Computed values

Q: What does PBEsol give for MgZrIrTl in F-43m?
A: The enthalpy of formation is -0.28 eV atom⁻¹.

Task: estimate the PBEsol result for trigonal Zr$_{6}$N$_{2}$O in P-31m.
Answer: enthalpy of formation -1.50 eV atom⁻¹

Q: What does PBEsol give for monoclinic CaTaVO$_{6}$ in Cm?
A: The enthalpy of formation is -2.85 eV atom⁻¹.

Task: estimate the r²SCAN result for rhombohedral CdRhF$_{6}$ in R-3.
Answer: enthalpy of formation -2.01 eV atom⁻¹

Q: What does LDA give for tetragonal Ag$_{4}$TiS$_{4}$ in I-42m (remark: doubtful: it includes the strain energy of another functional's geometry)?
A: The enthalpy of formation is -0.52 eV atom⁻¹.

Task: estimate the LDA result for monoclinic Sb$_{2}$S$_{5}$ in C2/c.
Answer: enthalpy of formation 0.04 eV atom⁻¹

Task: estimate the r²SCAN result for hexagonal Y$_{4}$C$_{2}$SSe in P-6m2.
Answer: enthalpy of formation -1.51 eV atom⁻¹

Task: estimate the rSCAN result for cubic ordered Mg$_{0.75}$Cd$_{0.25}$S in P-43m.
Answer: enthalpy of formation -1.46 eV atom⁻¹

Q: What does MACE-MPA-0 (machine-learned potential) give for orthorhombic Cd$_{3}$HgSSe$_{3}$ in Amm2?
A: The enthalpy of formation is -0.52 eV atom⁻¹.

Task: estimate the PBEsol result for tetragonal Sc$_{2}$AuZn in P4/mmm.
Answer: enthalpy of formation -0.63 eV atom⁻¹

Q: What does optB86b-vdW give for orthorhombic Lu$_{4}$S$_{3}$O$_{4}$ in Amm2 (remark: doubtful: it includes the strain energy of another functional's geometry)?
A: The enthalpy of formation is -3.05 eV atom⁻¹.

Q: What does r²SCAN give for AlV3O6 in R3 (remark: not the ground state)?
A: The enthalpy of formation is -2.78 eV atom⁻¹.